Calculated properties

Crystal & Case & Theory & Remark & Vertical defect level above the valence band edge of amorphous Si$_3$N$_4$, charge state 0 to -1 [eV] & E$_{rel}$ (q: 0 → -1, after the vertical transition) [eV] & Vertical defect level above the valence band edge of amorphous Si$_3$N$_4$, charge state -1 to 0 [eV] & E$_{rel}$ (q: -1 → 0, after the vertical transition) [eV] & ΔQ = (Σ m$_i$ ΔR_i²)^½ between charge states 0 and -1 [amu^½ Å] \\
\hline
an N vacancy near the interface of SiO2 on Si3N4 (model 2) & 0.4 Å into the amorphous SiO2 from interface 2, at a site bonded to 3 Si & HSE06 hybrid DFT & one site in one model; a metastable level; the defect moves or rebonds away from this site; this method missed its lab check; includes rebonding & 4.47 & 2.52 & -0.03 & 1.97 & 9.9 \\